First-principles data

Within HSE06, Zn4HgS5 in I-4m2 is found to have an elastic constant C13 of 59.68 GPa, an elastic constant C33 of 97.85 GPa, an elastic constant C44 of 41.40 GPa, a Poisson's ratio (Hill average) of 0.316, a longitudinal speed of sound in a polycrystal of 4.770 km/s and a transverse speed of sound in a polycrystal of 2.476 km/s.
Within HISS, Pd2PtSc in P4/mmm is found to have an elastic constant C13 of 131.4 GPa, an elastic constant C33 of 235.0 GPa, an elastic constant C44 of 99.43 GPa, a Poisson's ratio (Hill average) of 0.316, a longitudinal speed of sound in a polycrystal of 4.745 km/s and a transverse speed of sound in a polycrystal of 2.460 km/s.
Ag2CuZr in I4/mmm was studied in PBEsol, where its elastic constant C13 equals 121.9 GPa, its elastic constant C33 equals 154.9 GPa, its elastic constant C44 equals 58.73 GPa, its Drude plasma energy (mean over directions) equals 4.252 eV, its Drude plasma energy (in the basal plane) equals 4.707 eV and its Drude plasma energy (along c) equals 3.150 eV.
Within HSE06, IrBaGe2 in R-3m is found to have an elastic constant C13 of 49.02 GPa, an elastic constant C33 of 100.7 GPa, an elastic constant C44 of 43.48 GPa, a Poisson's ratio (Hill average) of 0.321, a longitudinal speed of sound in a polycrystal of 3.888 km/s and a transverse speed of sound in a polycrystal of 1.996 km/s.
Within PBEsol, YNbO4 (yttrium niobate) in I4_1/amd is found to have an elastic constant C13 of 85.16 GPa, an elastic constant C33 of 269.2 GPa, an elastic constant C44 of 30.47 GPa, a Poisson's ratio (Hill average) of 0.358, a longitudinal speed of sound in a polycrystal of 6.360 km/s and a transverse speed of sound in a polycrystal of 2.995 km/s.
TiCo4Al3 in I4/mmm was studied in PBEsol, where its elastic constant C13 equals 170.1 GPa, its elastic constant C33 equals 242.1 GPa, its elastic constant C44 equals 135.2 GPa, its largest spin moment on one atom equals 0.265 μB, its Poisson's ratio (Hill average) equals 0.310 and its longitudinal speed of sound in a polycrystal equals 6.840 km/s.
Within PBEsol, ZnYCa in I4mm is found to have an elastic constant C13 of 25.17 GPa, an elastic constant C33 of 59.24 GPa, an elastic constant C44 of 25.65 GPa, a Drude plasma energy (mean over directions) of 2.595 eV, a Drude plasma energy (in the basal plane) of 2.760 eV and a Drude plasma energy (along c) of 2.228 eV.
Within PBEsol, SnZn2SiN4 in I-4 is found to have an elastic constant C13 of 143.8 GPa, an elastic constant C33 of 248.6 GPa, an elastic constant C44 of 124.9 GPa, a Poisson's ratio (Hill average) of 0.287, a longitudinal speed of sound in a polycrystal of 7.030 km/s and a transverse speed of sound in a polycrystal of 3.844 km/s.
Cd3HgSeTe3 in R3m was studied in HISS, where its elastic constant C13 equals 30.07 GPa, its elastic constant C33 equals 76.50 GPa, its elastic constant C44 equals 14.29 GPa, its Poisson's ratio (Hill average) equals 0.338, its longitudinal speed of sound in a polycrystal equals 3.294 km/s and its transverse speed of sound in a polycrystal equals 1.630 km/s.
ZnIr2Mo in P4/mmm was studied in HSE06, where its elastic constant C13 equals 194.8 GPa, its elastic constant C33 equals 343.9 GPa, its elastic constant C44 equals 172.7 GPa, its Poisson's ratio (Hill average) equals 0.267, its longitudinal speed of sound in a polycrystal equals 5.377 km/s and its transverse speed of sound in a polycrystal equals 3.032 km/s.
Within PBEsol, LaCuZn2 in R3m is found to have an elastic constant C13 of 52.98 GPa, an elastic constant C33 of 85.14 GPa, an elastic constant C44 of 17.73 GPa, a Drude plasma energy (mean over directions) of 4.514 eV, a Drude plasma energy (in the basal plane) of 5.058 eV and a Drude plasma energy (along c) of 3.154 eV.
TaMo2Ga in P4/mmm was studied in HSE06, where its elastic constant C13 equals 142.5 GPa, its elastic constant C33 equals 442.4 GPa, its elastic constant C44 equals 94.34 GPa, its Poisson's ratio (Hill average) equals 0.294, its longitudinal speed of sound in a polycrystal equals 5.606 km/s and its transverse speed of sound in a polycrystal equals 3.027 km/s.
GaB4P4Sb in I-4 was studied in r2SCAN, where its elastic constant C13 equals 73.42 GPa, its elastic constant C33 equals 261.1 GPa, its elastic constant C44 equals 142.0 GPa, its Poisson's ratio (Hill average) equals 0.157, its Vickers hardness (empirical estimate) equals 18.09 GPa and its longitudinal speed of sound in a polycrystal equals 8.397 km/s.
Within r2SCAN, InCu2Ni in P4/mmm is found to have an elastic constant C13 of 119.4 GPa, an elastic constant C33 of 189.2 GPa, an elastic constant C44 of 69.09 GPa, a Poisson's ratio (Hill average) of 0.345, a longitudinal speed of sound in a polycrystal of 4.779 km/s and a transverse speed of sound in a polycrystal of 2.324 km/s.
HgLiCsSe2 in I-4m2 was studied in PBEsol, where its elastic constant C13 equals 15.12 GPa, its elastic constant C33 equals 35.09 GPa, its elastic constant C44 equals 13.10 GPa, its Poisson's ratio (Hill average) equals 0.254, its longitudinal speed of sound in a polycrystal equals 2.707 km/s and its transverse speed of sound in a polycrystal equals 1.555 km/s.
Within LDA, Ga4PAs2Sb in P-4m2 is found to have an elastic constant C13 of 54.25 GPa, an elastic constant C33 of 112.5 GPa, an elastic constant C44 of 52.73 GPa, a Poisson's ratio (Hill average) of 0.260, a Vickers hardness (empirical estimate) of 6.409 GPa and a longitudinal speed of sound in a polycrystal of 4.987 km/s.
Within PBEsol, GdYIr3Ga in R3m is found to have an elastic constant C13 of 122.6 GPa, an elastic constant C33 of 282.4 GPa, an elastic constant C44 of 42.63 GPa, a largest spin moment on one atom of 6.973 μB, a Poisson's ratio (Hill average) of 0.332 and a longitudinal speed of sound in a polycrystal of 4.358 km/s.
Within HSE06, Al2CuHf in P4/mmm is found to have an elastic constant C13 of 72.27 GPa, an elastic constant C33 of 200.5 GPa, an elastic constant C44 of 95.05 GPa, a Poisson's ratio (Hill average) of 0.227, a longitudinal speed of sound in a polycrystal of 5.394 km/s and a transverse speed of sound in a polycrystal of 3.207 km/s.
Within PBEsol, InNaSiF6 in P312 is found to have an elastic constant C13 of 17.54 GPa, an elastic constant C33 of 29.86 GPa, an elastic constant C44 of 8.73 GPa, a Poisson's ratio (Hill average) of 0.367, a longitudinal speed of sound in a polycrystal of 3.409 km/s and a transverse speed of sound in a polycrystal of 1.561 km/s.
Within PBEsol, Al4GaSb5 in I-4m2 is found to have an elastic constant C13 of 39.98 GPa, an elastic constant C33 of 79.44 GPa, an elastic constant C44 of 37.04 GPa, a Poisson's ratio (Hill average) of 0.268, a Vickers hardness (empirical estimate) of 4.423 GPa and a longitudinal speed of sound in a polycrystal of 4.549 km/s.
Within PBEsol, LaYAgMg in P4mm is found to have an elastic constant C13 of 40.41 GPa, an elastic constant C33 of 59.78 GPa, an elastic constant C44 of 30.96 GPa, a Drude plasma energy (mean over directions) of 3.064 eV, a Drude plasma energy (in the basal plane) of 3.151 eV and a Drude plasma energy (along c) of 2.881 eV.
CoW in P4/mmm was studied in PBEsol, where its elastic constant C13 equals 205.0 GPa, its elastic constant C33 equals 480.6 GPa, its elastic constant C44 equals 180.9 GPa, its Poisson's ratio (Hill average) equals 0.308, its longitudinal speed of sound in a polycrystal equals 5.559 km/s and its transverse speed of sound in a polycrystal equals 2.925 km/s.
Within PBEsol, Al7P2As3Sb2 in R3m is found to have an elastic constant C13 of 36.70 GPa, an elastic constant C33 of 136.0 GPa, an elastic constant C44 of 31.98 GPa, a Poisson's ratio (Hill average) of 0.271, a Vickers hardness (empirical estimate) of 5.579 GPa and a longitudinal speed of sound in a polycrystal of 5.733 km/s.
VMnInBr6 in P312 was studied in PBEsol, where its elastic constant C13 equals 11.76 GPa, its elastic constant C33 equals 15.29 GPa, its elastic constant C44 equals 9.58 GPa, its Poisson's ratio (Hill average) equals 0.283, its longitudinal speed of sound in a polycrystal equals 2.577 km/s and its transverse speed of sound in a polycrystal equals 1.418 km/s.
Within BEEF-vdW, CdK2SiS4 in I-42m is found to have an elastic constant C13 of 8.31 GPa, an elastic constant C33 of 88.03 GPa, an elastic constant C44 of 7.78 GPa, a Poisson's ratio (Hill average) of 0.281, a longitudinal speed of sound in a polycrystal of 3.831 km/s and a transverse speed of sound in a polycrystal of 2.114 km/s.
CaBa2Te3 in P-3m1 was studied in LDA, where its elastic constant C13 equals 31.13 GPa, its elastic constant C33 equals 58.36 GPa, its elastic constant C44 equals 32.82 GPa, its Poisson's ratio (Hill average) equals 0.272, its longitudinal speed of sound in a polycrystal equals 3.613 km/s and its transverse speed of sound in a polycrystal equals 2.021 km/s.
InCuBe2S4 in I-42m was studied in PBEsol, where its elastic constant C13 equals 70.28 GPa, its elastic constant C33 equals 129.0 GPa, its elastic constant C44 equals 55.71 GPa, its Poisson's ratio (Hill average) equals 0.296, its longitudinal speed of sound in a polycrystal equals 6.005 km/s and its transverse speed of sound in a polycrystal equals 3.231 km/s.
ZnPdLa2O6 in R-3 was studied in PBEsol, where its elastic constant C13 equals 118.0 GPa, its elastic constant C33 equals 236.3 GPa, its elastic constant C44 equals 45.39 GPa, its Poisson's ratio (Hill average) equals 0.362, its longitudinal speed of sound in a polycrystal equals 5.603 km/s and its transverse speed of sound in a polycrystal equals 2.607 km/s.
Within PBEsol, MgTl2SiSe4 in I-42m is found to have an elastic constant C13 of 18.59 GPa, an elastic constant C33 of 79.91 GPa, an elastic constant C44 of 10.90 GPa, a Poisson's ratio (Hill average) of 0.316, a longitudinal speed of sound in a polycrystal of 2.784 km/s and a transverse speed of sound in a polycrystal of 1.444 km/s.
Within PBEsol, BiCsS2 in R-3m is found to have an elastic constant C13 of 28.42 GPa, an elastic constant C33 of 75.32 GPa, an elastic constant C44 of 26.27 GPa, a Poisson's ratio (Hill average) of 0.267, a longitudinal speed of sound in a polycrystal of 3.550 km/s and a transverse speed of sound in a polycrystal of 2.002 km/s.
Within BEEF-vdW, Al2InP2Sb in I-4m2 is found to have an elastic constant C13 of 45.02 GPa, an elastic constant C33 of 93.66 GPa, an elastic constant C44 of 44.77 GPa, a Poisson's ratio (Hill average) of 0.259, a Vickers hardness (empirical estimate) of 5.309 GPa and a longitudinal speed of sound in a polycrystal of 5.339 km/s.
Tl3SbSe3 in R3m was studied in PBEsol, where its elastic constant C13 equals 18.95 GPa, its elastic constant C33 equals 29.59 GPa, its elastic constant C44 equals 8.70 GPa, its Poisson's ratio (Hill average) equals 0.328, its longitudinal speed of sound in a polycrystal equals 2.090 km/s and its transverse speed of sound in a polycrystal equals 1.057 km/s.